Compound  System  Theory  Remark  ΔZPE of reaction (separated reactants → product) [eV]
bare Si(001)-2×1 surface  reaction GeH3CH3(g) → GeH2CH3* + H* (dissociative adsorption) at neighbouring atoms of two dimers in one row (bare Si and bare Si), A = 2.36 nm² per surface cell  r2SCAN+rVV10  other bonds change too; the product isn't quite the equation's  0.02